Simulation summary

HISS gives Br replacing Se in a sheet of Mo2S2SeTe (substitution level 1/6) (remark: doubtful) an ionization energy of 5.05 eV.
r2SCAN+D4 predicts that sodium hydrogen sulfide(11-20) surface in R3m (slab thickness = 6.6 Å) has an ionization energy of 5.58 eV.
GGA-PBEsol predicts that the (010) surface of PtGeS in Pca21 (11.8 Å film) has an ionization energy of 5.28 eV.
r²SCAN predicts that a (100)-oriented slab of Y2Ge3N4O3 (~8 Å thick, indexed on the ordered crystal's axes, outermost N replaced by P) has an ionization energy of 5.53 eV.